When Y3CuSn2 (Pnma, orthorhombic) is calculated with r2SCAN+rVV10, the B_0 is 70 GPa.
When TlF (Pbcm, orthorhombic) is calculated with r2SCAN+rVV10, the B_0 is 23 GPa. In experiments on TlF (Pbcm), the bulk modulus is 19.1 GPa.
When Ca3MgTe4 (Cmmm) is calculated with r2SCAN+rVV10, the B_0 is 44 GPa.
When Ag2GaBO4 (I-4, tetragonal) is calculated with r²SCAN, the B_0 is 153 GPa.
We ran r²SCAN on Y3Ni13B2 (P6/mmm, hexagonal) and found that its B_0 is 170 GPa.
We ran r²SCAN on antiperovskite Ca3SnO (Pm-3m) and found that its B_0 is 60 GPa.
We ran r²SCAN on Cr2ZrO8 (P-3m1) and found that its B_0 is 27 GPa.
When PrPt3P (P4/nmm, tetragonal) is calculated with r²SCAN, the B_0 is 168 GPa.
We ran GGA-PBEsol on HfCuGe (I4/mmm, tetragonal) and found that its B_0 is 152 GPa.
We ran r²SCAN on BaCu3O4 (Cmmm) and found that its B_0 is 88 GPa.
We ran r2SCAN+rVV10 on NaHgI3 (C2/c, monoclinic) and found that its B_0 is 15 GPa.
We ran r²SCAN on Zr3O (R-3c, rhombohedral) and found that its B_0 is 139 GPa.
We ran r²SCAN on Pt4Ag (R-3m) and found that its B_0 is 229 GPa.
When Nb3AsTe3 (P6_3/m, hexagonal) is calculated with GGA-PBEsol, the B_0 is 76 GPa.
When zircon-type PrVO4 is calculated with r2SCAN+rVV10, the B_0 is 129 GPa.
When Co4Ga3Ge (R-3m, rhombohedral) is calculated with r²SCAN, the B_0 is 184 GPa.
When NaMnAsO4 (Pnma, orthorhombic) is calculated with r2SCAN+rVV10, the B_0 is 88 GPa.
When Sr2Ta2O7 (Cmc2_1, orthorhombic) is calculated with r2SCAN+rVV10, the B_0 is 117 GPa.
When Bi7MnGa16S32 (I4, tetragonal) is calculated with r²SCAN, the B_0 is 26 GPa.
When NdBi3 (I4/mmm, tetragonal) is calculated with r2SCAN+rVV10, the B_0 is 60 GPa.
When Tl2Ba3O6 (I4/mmm, tetragonal) is calculated with r2SCAN+rVV10, the B_0 is 91 GPa.
When Zr4GeN2 (Cmcm, orthorhombic) is calculated with r²SCAN, the B_0 is 182 GPa.
When Er2CoAl4Ge2 (I4/mmm, tetragonal) is calculated with r²SCAN, the B_0 is 102 GPa.
When orthorhombic TiNiSi (Pnma) is calculated with r²SCAN, the B_0 is 187 GPa.